Simulation summary

## As1 Cu3 (112) in I4/mmm
the study of adsorption in HSE06+D4 (starting from r2SCAN's structures) results
adsorption energy of S by HSE06+D4: -1.16 eV